Calculated properties

## LaScO₃ (010)–Nb (110) interface
r2SCAN+rVV10 with HSE06 band edges results
electron barrier: 2.10 eV

## Pb(111) on SiO2(111) (α-cristobalite structure)
r2SCAN+rVV10 with HSE06 band edges results
electron barrier: 2.10 eV

## Pnma FeB(110) on Fm-3m PbS(100)
r2SCAN+rVV10 with HSE06 band edges results
remark: this method failed a lab check: a barrier's change between two metals on one substrate
electron barrier: -0.04 eV

## 1L WSe₂ with an a-Al₀.₇Si₀.₃O₁.₂N₀.₃ overlayer
r2SCAN with hybrid band edges results
remark: a learned potential made the glass; this method failed its lab check
electron barrier: 1.739 eV

## Sr on InGaP2(110)
r2SCAN with HSE06 band edges results
remark: this method failed a lab check: a barrier's change between two contacts on one III–V crystal; this method failed a lab check: a barrier's change between two nitrides or other such compounds on Si or Ge
electron barrier: 0.65 eV

## YMg (100) [Pm-3m] contact on BiOI (001) [P4/nmm]
r2SCAN+rVV10 with HSE06 band edges results
remark: this method failed a lab check: a barrier's change between two metals on one substrate
electron barrier: 0.23 eV

## I4/mcm TiSb2(112) on F-43m SiC(111)B
r2SCAN+rVV10 with HSE06 band edges results
remark: this method failed a lab check: a barrier's change between two metals on one substrate
electron barrier: 0.88 eV
hole barrier: 1.35 eV

## amorphous Sr0.9Hf0.1O1.1 on Ge
r2SCAN with hybrid band edges results
remark: a learned potential made the glass; this method failed its lab check
electron barrier: 2.228 eV

## Hf₃AlN (001) [Cmcm] contact on Pb₂ZrTiO₆ (100) [I4mm] [perovskite (110)]
r2SCAN+rVV10 with HSE06 band edges results
remark: this method failed a lab check: a barrier's change between two metals on one substrate
electron barrier: 0.13 eV

## Sb (01-12) contact to 1L Bi₂Te₃
r2SCAN+rVV10 with HSE06 band edges results
remark: this method failed a lab check: a barrier's change between two contacts, against spectra
electron barrier: -0.732 eV
hole barrier: 1.17 eV

## CoSi₂ in contact with CdZnTe₂ (001)
r2SCAN with HSE06 band edges results
remark: this method failed a lab check: a barrier's change between two contacts on one III–V crystal; this method failed a lab check: a barrier's change between two nitrides or other such compounds on Si or Ge
electron barrier: 1.09 eV
hole barrier: 0.39 eV

## LaScO₃ (010)–Ir (001) interface
r2SCAN+rVV10 with HSE06 band edges results
electron barrier: 3.59 eV

## CoSi (110) [P2₁3] contact on FeSe₂ (101) [Pnnm]
r2SCAN+rVV10 with HSE06 band edges results
remark: this method failed a lab check: a barrier's change between two metals on one substrate
electron barrier: 0.67 eV
hole barrier: 0.89 eV

## Sb₂Te (0001) [P-3m1] contact on Cd₂GeAs₄ (100) [Pnma]
r2SCAN+rVV10 with HSE06 band edges results
remark: this method failed a lab check: a barrier's change between two metals on one substrate
electron barrier: 0.45 eV
hole barrier: 0.28 eV

## NiGe in contact with AlGaN₂ (0001)
r2SCAN with HSE06 band edges results
remark: this method failed its lab check
electron barrier: 1.96 eV
hole barrier: 2.23 eV

## ScCu₂Ga in contact with AlGaSb₂ (001)
r2SCAN with HSE06 band edges results
remark: this method failed its lab check
electron barrier: 0.34 eV
hole barrier: 0.50 eV

## W on InGaAs2(001)
r2SCAN with HSE06 band edges results
remark: this method failed a lab check: a barrier's change between two contacts on one III–V crystal; this method failed a lab check: a barrier's change between two nitrides or other such compounds on Si or Ge
electron barrier: -0.10 eV
hole barrier: 0.62 eV

## monolayer BiOBr on RuO2(110)
r2SCAN+rVV10 with HSE06 band edges results
remark: this method failed a lab check: a barrier's change between two contacts, against spectra
electron barrier: 0.245 eV

## RhTe (10-10) [P6₃/mmc] contact on PbSe (100) [Fm-3m]
r2SCAN+rVV10 with HSE06 band edges results
remark: this method failed a lab check: a barrier's change between two metals on one substrate
electron barrier: 0.24 eV
hole barrier: -0.09 eV

## monolayer PbI2 on Nb(110)
r2SCAN+rVV10 with HSE06 band edges results
remark: the sheet didn't stay whole; this method failed a lab check: a barrier's change between two contacts, against spectra
electron barrier: 0.946 eV

## LaScO₃ (010)–Mo (110) interface
r2SCAN+rVV10 with HSE06 band edges results
electron barrier: 2.21 eV

## I41md NbP(001) on I4/mmm Ba3In2O6(001)
r2SCAN+rVV10 with HSE06 band edges results
remark: this method failed a lab check: a barrier's change between two metals on one substrate
electron barrier: 0.78 eV
hole barrier: 1.33 eV

## Fm-3m Pb(110) on I23 Bi12GeO20(110)
r2SCAN+rVV10 with HSE06 band edges results
remark: this method failed a lab check: a barrier's change between two metals on one substrate
electron barrier: 0.62 eV

## Nb₆C₅ in contact with InGaAs₂ (001)
r2SCAN with HSE06 band edges results
remark: this method failed its lab check
electron barrier: -0.09 eV
hole barrier: 0.61 eV